Task: estimate the DFT-PBEsol result for an added P atom in TiSi2 (space group Cmcm) (having taken the site of one Si, which it pushed off) (remark: not checked against measurements).
Answer: formation energy relative to the most stable P site in the extreme Ti-rich limit, where a native defect has zero formation energy 5.31 eV, formation energy relative to the most stable P site in the extreme Si-rich limit, where a native defect has zero formation energy 4.04 eV and ΔEf relative to the most stable P site (midpoint chemical potentials) 4.67 eV